HfF4(-111), reaction Hf* + 4 F* + 3 Ga(NMe2)3(g) → Hf vacancy + HfF(NMe2)3(g) + 3 GaF(NMe2)2(g) at a top Hf atom (originally bonded to 6 F), 1.78 nm² cell by RPBE//r²SCAN+rVV10 (remark: r2SCAN+rVV10 missed its lab check on which materials etch) -> total reaction energy per atom removed 2.19 eV
amorphous ZrF4, reaction Zr* + 4 F* + SiH4(g) → Zr vacancy + ZrHF3(g) + SiH3F(g) at a top Zr atom (originally bonded to 6 F), 1.39 nm² cell by ωB97M-V//r²SCAN+rVV10 (remark: r2SCAN+rVV10 missed its lab check on which materials etch; one site of one small amorphous model) -> total reaction energy per atom removed 3.98 eV
GaF3(01-12) with one added GaF3 unit, reaction Ga* + 3 F* + 2 HBr(g) → GaFBr2(g) + 2 HF(g) at the added Ga atom (originally bonded to 6 F), 2.01 nm² cell by r²SCAN+rVV10 (remark: this method missed its lab check on which materials etch) -> total reaction energy per atom removed 1.91 eV
CoF2(110), reaction Co* + 2 F* + Sn(acac)2(g) → Co vacancy + CoF(acac)(g) + SnF(acac)(g) at a top Co atom (originally bonded to 5 F), 1.25 nm² cell by RPBE//r²SCAN+rVV10 (remark: r2SCAN+rVV10 missed its lab check on which materials etch; its electronic state is in doubt) -> total reaction energy per atom removed 0.75 eV
fluorinated (111) surface of cubic bixbyite Y₂O₃, 3.1 F atoms/nm², reaction Y* + 3 F* + HNMe2(g) → Y vacancy + YF2(NMe2)(g) + HF(g) at a top Y atom (originally bonded to 3 O and 3 F), A = 1.94 nm² per surface cell by RPBE//r²SCAN+rVV10 (remark: r2SCAN+rVV10 missed its lab check on which materials etch) -> total reaction energy per atom removed 7.49 eV
α-AlF3(01-12) at its sixfold site, reaction Al* + 3 F* + 3 Sn(acac)2(g) → Al vacancy + Al(acac)3(g) + 3 SnF(acac)(g) at a top Al atom (originally bonded to 6 F), 1.92 nm² cell by HSE06-D3(BJ)//r²SCAN+rVV10 (remark: r2SCAN+rVV10 missed its lab check on which materials etch) -> total reaction energy per atom removed 3.44 eV
fluorinated (-111) facet of m-ZrO₂ carrying 18.0 F per square nanometre, reaction Zr* + 4 F* + 4 SiCl4(g) → Zr vacancy + ZrCl4(g) + 4 SiFCl3(g) at a top Zr atom (originally bonded to 6 F; already out on the surface, 6.4 Å from its lattice site), restructured surface, 1.33 nm² supercell by RPBE//r²SCAN+rVV10 (remark: r2SCAN+rVV10 missed its lab check on which materials etch; the surface has many rebuilt forms, and lower ones may exist; the surface is metastable, as it has a lower form) -> total reaction energy per atom removed 0.02 eV
ScF₃ bulk [Pm-3m], etch reaction ScF3(s) + CH3SH(g) → ScF2(SCH3)(g) + HF(g) by ωB97M-V//r²SCAN+rVV10 (remark: only r2SCAN+rVV10 has a lab check's verdict) -> total reaction energy per atom removed 4.75 eV
(10-14) MgCl₂, reaction Mg* + 2 Cl* + SMe2(g) → Mg vacancy + MgCl2(SMe2)(g) at a top Mg atom (originally bonded to 5 Cl), A = 1.56 nm² per surface cell by rev-vdW-DF2//r²SCAN+rVV10 (remark: not checked against measurements) -> total reaction energy per atom removed 2.14 eV
(10-10) LaCl₃, reaction La* + 3 Cl* + 2 HBr(g) → La vacancy + LaClBr2(g) + 2 HCl(g) at a top La atom (originally bonded to 8 Cl), A = 1.96 nm² per surface cell by RPBE//r²SCAN+rVV10 (remark: r2SCAN+rVV10 missed its lab check on which materials etch) -> total reaction energy per atom removed 2.12 eV
bulk FeCl2 [C2/m], etch reaction FeCl2(s) + 2 CO(g) → FeCl2(CO)2(g) by RPBE//r²SCAN+rVV10 (remark: only r2SCAN+rVV10 has a lab check's verdict) -> total reaction energy per atom removed -0.66 eV
beta-PbF₂ (111), reaction Pb* + 2 F* + 2 SiI4(g) → Pb vacancy + PbI2(g) + 2 SiFI3(g) at a top Pb atom (originally bonded to 7 F), A = 1.35 nm² per surface cell by RPBE//r²SCAN+rVV10 (remark: r2SCAN+rVV10 missed its lab check on which materials etch; may include a rearrangement of the surface; the vacancy's form may be peculiar to r2SCAN+rVV10) -> total reaction energy per atom removed 0.67 eV
(110) MgF₂, reaction Mg* + 2 F* + H2O(g) → Mg vacancy + MgF(OH)(g) + HF(g) at a top Mg atom (originally bonded to 5 F), A = 1.58 nm² per surface cell by ωB97M-V//r²SCAN+rVV10 (remark: r2SCAN+rVV10 missed its lab check on which materials etch) -> total reaction energy per atom removed 6.60 eV
(111) SrF₂, reaction Sr* + 2 F* + SiI4(g) → Sr vacancy + SrFI(g) + SiFI3(g) at a top Sr atom (originally bonded to 7 F), A = 1.29 nm² per surface cell by r²SCAN+rVV10 (remark: this method missed its lab check on which materials etch) -> total reaction energy per atom removed 5.75 eV
FeF₃(01-12), fivefold site, reaction Fe* + 3 F* + Hacac(g) → Fe vacancy + FeF2(acac)(g) + HF(g) at a top Fe atom (originally bonded to 5 F), A = 1.33 nm² per surface cell by r²SCAN+rVV10 (remark: this method missed its lab check on which materials etch) -> total reaction energy per atom removed 3.87 eV
SnF4(001), reaction Sn* + 4 F* + 2 THF(g) → Sn vacancy + SnF4(THF)2(g) at a top Sn atom (originally bonded to 6 F), 1.65 nm² cell by r²SCAN+rVV10 (remark: not checked against measurements) -> total reaction energy per atom removed 2.30 eV